Calculated properties

Calculations on Pt4Au3Ag2Sn3 (space group P-3m1) (at 9 GPa) with DFT-PBEsol yield a density of states within about 0.4 eV of the Fermi level of 0.384 states/eV per atom.

With DFT-PBEsol, we obtain for ZnCdNi4O8 (space group F-43m, cubic) (spin polarisation off) (remark: doubtful) a density of states within about 0.4 eV of the Fermi level of 0.782 states/eV per atom.

Calculations on TaNb2N3 (space group P21/m) (+2% uniaxial strain along [001]) with DFT-PBEsol yield a density of states within about 0.4 eV of the Fermi level of 0.412 states/eV per atom, an energy relative to the unstrained cell of 3.104 meV/atom and a uniaxial stress, positive in tension of 4.868 GPa.

With DFT-PBE, we obtain for InGaBSb3 (space group Cm, monoclinic) a density of states within about 0.4 eV of the Fermi level of 0.117 states/eV per atom.

With DFT-PBE, we obtain for Si6C5Ge (space group Cm, monoclinic) ((001) in-plane biaxial strain of -1.2%) a density of states within about 0.4 eV of the Fermi level of 0.085 states/eV per atom, an energy relative to the unstrained cell of 4.700 meV/atom and a mean in-plane stress, positive in tension of -4.784 GPa.

Calculations on W4Mo2Ir3Ag3 (space group Pm) (-3% biaxial strain in the (001) plane) with DFT (LDA) yield a density of states within about 0.4 eV of the Fermi level of 0.640 states/eV per atom.

With DFT-r2SCAN, we obtain for In2Os2O7 (space group Fd-3m) a density of states within about 0.4 eV of the Fermi level of 0.255 states/eV per atom, a spin polarisation near the Fermi level of -95.73 % and a largest spin moment on one atom of 1.623 μB.

Calculations on Cs2HgGeBr6 (space group P4/mmm, tetragonal) ((001) in-plane biaxial strain of -3%) with DFT (LDA) yield a density of states within about 0.4 eV of the Fermi level of 0.078 states/eV per atom.

Calculations on TiPt3SSe7 (space group Pm, monoclinic) (+2.4% strain along the [010] axis, no transverse cell relaxation) with r²SCAN+D3(BJ) yield a density of states within about 0.4 eV of the Fermi level of 0.176 states/eV per atom, an energy relative to the unstrained cell of 5.664 meV/atom and a uniaxial stress, positive in tension of 3.579 GPa.

With r²SCAN+D4, we obtain for CsSe2O6 (space group Fd-3m, cubic) a density of states within about 0.4 eV of the Fermi level of 0.065 states/eV per atom.

With PBE+D3(BJ), we obtain for TaMo3S6Se2 (space group Pm, monoclinic) (+2% biaxial (001) strain at constant perpendicular cell length) (remark: doubtful) a density of states within about 0.4 eV of the Fermi level of 0.244 states/eV per atom.

With MS2, we obtain for Fe9NiPtPd (space group Pm) a density of states within about 0.4 eV of the Fermi level of 0.726 states/eV per atom, a spin polarisation near the Fermi level of -56.96 % and a largest spin moment on one atom of 2.912 μB.

With DFT-PBE, we obtain for WTa3O8 (space group Cmmm, orthorhombic) a density of states within about 0.4 eV of the Fermi level of 0.444 states/eV per atom.

With DFT-PBEsol, we obtain for CaMg14Nb (space group P-6m2, hexagonal) ((0001) in-plane biaxial strain of +0.8%) a density of states within about 0.4 eV of the Fermi level of 0.615 states/eV per atom, an energy relative to the unstrained cell of 0.828 meV/atom and a mean in-plane stress, positive in tension of 0.727 GPa.

Calculations on ordered Pd2Ge0.5Si0.5 (space group Pmmn, orthorhombic) (4 GPa) with DFT-r2SCAN yield a density of states within about 0.4 eV of the Fermi level of 0.410 states/eV per atom.

With DFT-r2SCAN, we obtain for Ag2Co2AlGaO6 (space group Pmm2, orthorhombic) (remark: not the ground state) a density of states within about 0.4 eV of the Fermi level of 0.062 states/eV per atom, a spin polarisation near the Fermi level of -62.91 % and a largest spin moment on one atom of 2.466 μB.